Calculated properties

Task: estimate the r²SCAN result for a neutral vacancy on the Ta sublattice (V<sub>Ta</sub>) in Sb1 Ta3 (Pm-3n) (Ta-rich).
Answer: defect formation energy 2.5 eV

Task: estimate the r²SCAN result for the (221) surface of LaMgB3O7 (Cmme) (ending in half a plane of O over B, from the bulk band edges).
Answer: ionization potential (IP) 7.3 eV

Task: estimate the HSE result for B on Si's site next to Te on Si's site in diamond cubic Si (Fd-3m).
Answer: net spin magnetic moment m<sub>s</sub> at defect charge +1 0 Bohr magnetons and net spin magnetic moment m<sub>s</sub> at defect charge 0 1 Bohr magnetons

Q: What does HSE give for the (100) surface of K2PbNi(NO2)6 (Fm-3) (ending in 2 O over half a plane of K and N, from the bulk band edges)?
A: The ionization potential (IP) is 6.5 eV.

Q: What does r2SCAN with HSE06 band edges give for a Si substitutional on B (Si<sub>B</sub>) in B1 Ca1 N3 Sr2 (P4/mmm) (in the growth that favours it most) (remark: further charges may be stable)?
A: The defect formation energy with E<sub>F</sub> halfway between the VBM and CBM is 2.67 eV.

Task: estimate the r2SCAN+rVV10 result for a neutral vacancy on the Al sublattice (V<sub>Al</sub>) in Al1 As8 In7 (F-43m) (Al-rich).
Answer: defect formation energy 4.1 eV

Task: estimate the r2SCAN with HSE06 band edges result for F on O's site in ZnGa2O4 (Imma) (site 8h at 0 0.01 0.24, in the growth that favours it most).
Answer: defect formation energy with E<sub>F</sub> halfway between the VBM and CBM -0.62 eV

Q: What does r²SCAN give for Cu1 Li2 O8 W2(2-10) surface (P-1) (O (out of CuO<sub>4</sub>) termination above LiO<sub>2</sub>, W, CuO<sub>3</sub> (out of CuO<sub>4</sub>) and W, from the bulk band edges)?
A: The electron affinity (EA) is 6.3 eV.

Q: What does HSE give for a vacancy on the Be sublattice (V<sub>Be</sub>) in Be1 Cd1 Se2 (Pna2<sub>1</sub>) (remark: further charges may be stable)?
A: The charge-state transition level (0/-2) referenced to the VBM is 1.02 eV and the charge-state transition level (0/-2) under the CBM is 1.80 eV.

Task: estimate the r2SCAN with HSE06 band edges result for a vacancy on the Y sublattice (V<sub>Y</sub>) in Al1 O3 Y1 (Pnma) (in the growth that favours it most).
Answer: defect formation energy with E<sub>F</sub> halfway between the VBM and CBM -0.76 eV

Task: estimate the r²SCAN result for C2 Ga2 Mn1 Mo3(10-10) surface (P3m1) (Ga (out of MoMnGa) termination above 2 Mo (out of Mo<sub>2</sub>Ga) and 2 C).
Answer: work function φ 4.3 eV

Q: What does r²SCAN give for Bi2 O5 Ti1(110) surface (Cmc2<sub>1</sub>) (Bi termination above O, from the bulk band edges)?
A: The ionization potential (IP) is 5.5 eV.

Task: estimate the r2SCAN+rVV10 result for a single barium impurity atom in 1T'-MoTe<sub>2</sub> (remark: it replaces Te; with a chemical potential of -0.29 eV for the replaced atom).
Answer: solution enthalpy referenced to the pure solute element -1.54 eV

Q: What does r²SCAN give for Heusler Co<sub>2</sub>TiAl(110) surface (Fm-3m) (Co<sub>2</sub>TiAl termination above Co<sub>2</sub>TiAl)?
A: The work function φ is 4.5 eV.

Task: estimate the r²SCAN result for Ag1 La5 Zn4(001) surface (P4/mmm) (La termination above Zn, La and Zn).
Answer: work function φ 2.9 eV

Task: estimate the r2SCAN+rVV10 with HSE06 band edges result for a Si substitutional on P (Si<sub>P</sub>) in Cu1 P10 (P-1) (site 2i at 0.5 0.63 0.25, in the growth that favours it most).
Answer: defect formation energy with E<sub>F</sub> halfway between the VBM and CBM 1.13 eV